Q: What does r²SCAN+rVV10 give for TaNaTe₂ (space group P2₁/m)?
A: The enthalpy of formation is -0.6 eV atom⁻¹.